Computed values

* low-density non-crystalline InGaZnO4 (mass density 5.24 g/cm³), O atom (bonded to 1 In, 1 Ga and 1 Zn at 1.83 to 2.05 Å), defect-free, quenched sample 3: LAK on r²SCAN geometries (remark: such values missed their lab check; a learned potential made the glass) C_Q (e²qQ/h) of ¹⁷O 4.45 MHz